First-principles data

* InGa2Al3As4Sb2 in Cm: GGA-PBEsol K$_0$ 61 GPa
* rhombohedral Y$_2$Rh$_3$Al in #166: PET-OMat-S (machine-learned potential) K$_0$ 123 GPa
* tetragonal InAl$_4$P$_5$ in #82: PET-OMAD-S (machine-learned potential) K$_0$ 79 GPa
* trigonal Al$_3$NPAs in #156: PET-OMAD-S (machine-learned potential) K$_0$ 92 GPa